First-principles data

r2SCAN+rVV10 gives an inhibitor layer of hexafluoroacetylacetone (enol) (bound by Hhfac → C5HO2F6* + ½ H2) on bare ruthenium(0001) (A = 1.57 nm², θ = 0.6 molecules nm⁻²) an average length of the O–Ru bonds anchoring the molecules to the surface of 2.12 Å, an average length of the C–Ru bonds anchoring the molecules to the surface of 2.21 Å, a mean Q_Bader of a molecule's largest adsorbed fragment of -1.46 e and an inhibitor-induced change in the dipole moment of the cell, relative to the uninhibited surface, positive if its positive end points away from the surface of -0.18 e Å.